DFT results

Within PBEsol, trigonal Co7Ir3 [P3m1] (2.5 GPa) (remark: doubtful: the run may have ended in a false, metastable or unconverged electronic or spin state) is found to have a net spin moment of 1.00 μB/atom.